Simulation summary

- amorphous InGaZnO4 of low density (5.53 g/cm³), O atom (bonded to 4 In; 3.16 Å from the defect) at interstitial H (charge -1; as H on metal; nearest metals In at 1.8 Å, In at 2.3 Å, Ga at 3.2 Å, Zn at 3.5 Å and Ga at 3.5 Å): DFT (r2SCAN) (remark: such values missed their lab check; a learned potential made the glass; usually not the lowest form at this charge) C_Q (e²qQ/h) of ¹⁷O 2.67 MHz, EFG tensor asymmetry 0.82